{"compound": "adsorbed oxygen atom on a rhodium (111) surface already carrying 1.3 cyclopentadienyl ligands per square nanometer", "system": "supercell area of 1.57 nm²", "method": "rev-vdW-DF2", "shortest bond from adsorbate O to surface Rh [Å]": 1.99}